Simulation summary

Compound  Symmetry  System  Method  Remark  Result
CrZnSF₅  P1  gallium replacing zinc (4-fold site), site fraction 1/4  r2SCAN+rVV10  doubtful: the cell isn't fully relaxed  calculated width of the largest electronic gap close to E_F 1.209 eV; calculated electronic gap between occupied and empty levels 1.209 eV
BaScAuTe₃(110) slab  Cmcm  thickness t = 12.5 Å  r2SCAN meta-GGA  doubtful: it includes the strain energy of another functional's geometry  surface formation energy 0.35 J m⁻²
Pt₃Ni₄  R3̄m  -  DFT (PBEsol)  -  B_0 248 GPa
Ti₁₉MnGe₁₄  P312  -  DFT-LDA  -  average DOS within approximately ±0.4 eV of the Fermi level 0.759 states/eV per atom; spin polarization around the Fermi energy 2.42 %; largest on-site spin moment 1.637 μ_B